Calculated properties

* In3HoNd2Te6 (C2/m, monoclinic): r2SCAN+rVV10 nearest-neighbour Ho–Te distance 3.08 Å, nearest-neighbour Nd–Te distance 3.16 Å, nearest-neighbour In–Te distance 3.35 Å
* PdCaP (Pmc2_1, orthorhombic): HSE calculated lowest direct bandgap 0.50 eV, calculated band-gap energy (incl. SOC) 0.41 eV, calculated SOC-corrected minimum direct gap 0.45 eV
* BaO2F3 (P-1, triclinic): r2SCAN+rVV10 [110] hole mass 4.4 m0, hole eff. mass (25° from [1−10]) 8.4 m0
* ZnCuSrF6 (C2, monoclinic): r²SCAN VB1–VB2 splitting in the spin channel of the VBM 0.00 eV, energy offset to the valence-band maximum of the other spin channel 0.74 eV
* NpBr4F (I4/m, tetragonal): r2SCAN+rVV10 electron occupation of the 2p subshell per fluorine atom 5.4, DOS-weighted average of E − E_VBM over occupied F 2p states -5.09 eV
* MnCu2NaCl6 (C2/c, monoclinic): r2SCAN+U electron occupation of the 3d subshell per copper atom 9.6, occupied Cu 3d band centre relative to E_F -1.34 eV, electron occupation of the 3d subshell per manganese atom 5.2, occupied Mn 3d band centre relative to E_F -3.67 eV, electron occupation of the 3p subshell per chlorine atom 5.6, occupied Cl 3p band centre relative to E_F -3.25 eV
* Mg6YSr (Amm2, orthorhombic): r²SCAN absorption cross section per unit volume of a small sphere in water from 400 to 700 nm 25 μm²/μm³, absorption cross section per unit volume of a small sphere in water from 700 to 1350 nm 4.4 μm²/μm³
* Fe3Mn2Li5O10 (P-1, triclinic): r2SCAN+U m_h* (24° from b*) 0.84 m0, m* of holes at 17° from the normal to (100) 8.1 m0, hole eff. mass (18° from [101]) 30 m0
* GeTaF7 (P21): r2SCAN+rVV10 electron occupation of the 2p subshell per fluorine atom 5.5, DOS-weighted average of E − E_VBM over occupied F 2p states -3.50 eV
* Y2RhIrSi2 (Pmc21): r²SCAN enthalpy of formation -1.13 eV/atom
* Al2GaBa2 (C2/m, monoclinic): r²SCAN ε″ (interband, 3 eV) 11, ε″ (interband, 5 eV) 5.0
* Mn2Te3 (C2/m, monoclinic): r2SCAN+rVV10 average QTAIM charge of Mn 0.94 e, average QTAIM charge of Te -0.63 e